Simulation summary

According to GGA-PBEsol, orthorhombic lead titanium oxide (PbTi2O5) [Pmmn, No. 59] has a transverse sound velocity v_t of the polycrystalline aggregate of 2.474 km s⁻¹ and a Θ_D (elastic) of 340.8 K. At the GGA-PBEsol level, tetragonal magnesium iron oxide (MgFeO2) [I41/amd, No. 141] shows a transverse sound velocity v_t of the polycrystalline aggregate of 4.021 km s⁻¹ and a Θ_D (elastic) of 632.6 K.